DFT results

Formula & Space group & Case & Theory & Remark & Result \\
\hline
Mg2SeCl2 & No. 164 & - & MACE-MPA-0+D3(BJ) (machine-learned potential) & - & modulus of rigidity (Hill average) 23.87 GPa; polycrystalline Young's modulus (Hill) 56.37 GPa; C11 88.86 GPa; C12 23.87 GPa; C13 7.05 GPa; C33 38.83 GPa \\
NiPtBa2(11-20) slab & No. 160 & 6.5 Å film & optPBE-vdW & - & vacuum work function 2.7 eV \\
ordered Sn0.5Ge0.5Se & - & neutral Sn vacancy (site 2 of 2) in a sheet, 32-atom cell, from the pure elements & vdW-DF-cx & doubtful: it includes the strain energy of another functional's geometry & formation energy E_f 1.6 eV \\
rhombohedral BiBaO3(10-10) slab & No. 148 & 7.1 Å film & r²SCAN & - & specific surface energy 0.7 J m⁻² \\
Ir4MnTa3 & No. 65 & - & PBEsol+DMFT & - & largest lasting magnetic moment of any d shell in the paramagnetic regime 1.714 μB; highest instantaneous on-site magnetic moment of the d electrons 2.547 μB; quasi-particle mass in units of the bare band mass 2.529 \\
Au2RbAsS4 & No. 23 & P atom occupying an As lattice site, 1 in 4 & HSE06 & - & calculated widest band gap in the vicinity of the Fermi level 2.353 eV; calculated electronic gap between occupied and empty levels 2.353 eV \\
ScGa & Cmcm & (100) surface, 4.0 Å film & r²SCAN & - & vacuum work function 3.4 eV \\
ramsdellite TiO2 & Pnma & P substituting for O (site 1 of 2), 1 in 16 & DD-RSH-CAM & - & total spin magnetic moment of the cell 1 μB; max. atomic spin moment m_s 0.386 μB \\
RbGeO6I & No. 149 & - & SevenNet-0 (machine-learned potential) & - & cell volume per atom 16 A^3/atom \\
SnTe2(11-20) slab & No. 164 & 10.7 Å film & PBEsol & - & vacuum work function 4.7 eV \\
MgScCu2Ga2 & P-3m1 & (11-20) surface, 10.6 Å film & HSE06 & doubtful: it includes the strain energy of another functional's geometry & specific surface energy 1.4 J m⁻² \\
AlRh2Mg & No. 225 & neutral O at an interstitial site, 32-atom cell & HSE06 & - & density of electronic states g(E) within roughly 0.4 eV on either side of the Fermi level 0.218 states/eV per atom \\